DFT results

Ge5HfN8 (No. 82) was studied in GLLB-SC, where its average electron effective mass equals 0.24 m_e.
KLaHfTiO6 (No. 216) (at 2 GPa) was studied in PBEsol, where its average electron effective mass equals 0.59 m_e.